Compound; Symmetry; System; Theory; Calculated smallest direct gap [eV]
pyrochlore Bi2Sn2O7; Fd-3m; (110)-plane biaxial strain: +2%; DFT-PBEsol; 2.804
BaSiP2O8; C2/m; (001)-plane biaxial strain: -1.6%; DFT (LDA); 5.471
SrTa4O11; P6322; +2% uniaxial strain along [1-100], other dimensions held; hybrid DFT (HSE06); 5.146
BaLa2O4; Cmcm; +0.75% uniaxial strain along [100]; DFT-PBEsol; 2.615